PBE0 predicts that tetragonal ordered Ba$_{0.5}$Sr$_{0.5}$F$_2$ (No. 123) has a computed E$_{gap}$ of 9.4 eV. r²SCAN gives a monoclinic NiCu$_6$(100) slab (No. 12) (8.4 Å film) (remark: doubtful: it includes the strain energy of another functional's geometry) a surface energy γ of 1.8 J/m^2. HSE06 gives rhombohedral ScAgS$_2$ (No. 160) a computed E$_{gap}$ of 2.1 eV. GGA-PBE gives a neutral P-site vacancy (V$_{P}$) (next to 4 Al) in rhombohedral InAl$_4$P$_2$As$_3$ (No. 160) (30-atom cell) a total spin moment m$_s$ of the cell of 0.999 μ_B and a largest atomic spin magnetic moment of 0.070 μ_B. HSEsol predicts that orthorhombic ordered Ta$_{1.5}$Nb$_{0.5}$O$_5$ (No. 38) has a computed largest gap near E$_F$ of 4.108 eV and a computed occupied-unoccupied gap of 4.108 eV. GGA-PBEsol predicts that hexagonal Cu$_3$Sn (No. 194) has a lattice parameter a of 5.493 angstrom and a c-axis lattice parameter of 4.236 angstrom. HSE06@PBE gives a two-dimensional crystal of monoclinic ordered SnS$_{1.5}$Se$_{0.5}$ (No. 8) (2 layers) a computed E$_{gap}$ of 1.7 eV. MACE-MPA-0 (machine-learned potential) gives a rock-salt zirconium(IV) carbide(001) slab (14.0 Å film) a surface energy γ of 2.1 J/m^2. Experiment gives ZrC (Fm-3m) a mean surface energy of 0.9 J/m². MACE-MPA-0 (machine-learned potential) predicts that monoclinic In$_2$Ga$_2$MgCdO$_8$ (No. 8) has an atomic volume of 13 A^3/atom. LDA predicts that the (111) surface of Pd (Fm-3m) (4.5 Å film) (remark: doubtful: it includes the strain energy of another functional's geometry) has a surface energy γ of 1.9 J/m^2. When Pd (fcc, Fm-3m) is measured, the mean surface energy is 2.1 J/m². GGA-PBE gives La on the Sc site (La$_{Sc}$) in monoclinic scandium orthotantalate (No. 15) (1 in 4) a substitution energy of 0.1 eV. GGA-PBE gives a monoclinic Fe$_2$Co$_5$(100) slab (No. 12) (8.1 Å film) a total magnetic moment per atom of 2.0 μB per atom. GGA-PBEsol predicts that an orthorhombic W$_3$GeSi$_5$(010) slab (No. 42) (13.7 Å film) has an E$_{vac}$ − E$_F$ of 4.4 eV. LDA gives a monoclinic ordered Sc$_{0.6}$Ga$_{0.4}$N(100) slab (No. 12) (7.0 Å film) a computed E$_{gap}$ of 1.0 eV. GGA-PBEsol gives a monoclinic cobalt monogermanide(100) slab (17.1 Å film) a surface energy γ of 2.0 J/m^2. r²SCAN gives an ilmenite-type zinc metatitanate(0001) slab (9.2 Å film) an electron affinity χ of 3.0 eV.